With r2SCAN+U, we obtain for Rb2NiPdCl6 (rubidium nickel palladium chloride) (space group Fm-3m) a magnetic moment at the Ni site of 1.54 μ_B, a magnetic moment at the Pd site of -1.14 μ_B and a magnetic moment at the Cl site of -0.05 μ_B.

Calculations on Sc2Pd5In intermetallic (space group Pbam) with r2SCAN yield a n(In 5p) per atom summed over filled states of 2.5 and an E_F-referenced center of mass of the occupied In 5p partial DOS of -3.51 eV.